Calculated properties

- rhombohedral GaInMgTe4 [R3m]: DFT-r2SCAN enthalpy of formation -0.59 eV/atom